Calculated properties

According to ωB97M-V/SMD//B3LYP-D4, the intermediate in the aqueous cleavage of the B-O bond of [B(OH)2F-OSiH3]⁻ (a cluster model of borosilicate glass) by water (3 further explicit waters, in pure water, dissociative path; at this point: with the bond broken and nothing in its place) has a partial charge on the central B from IAO population analysis of 1.04 e and a leaving O atom charge (IAO) of -1.02 e.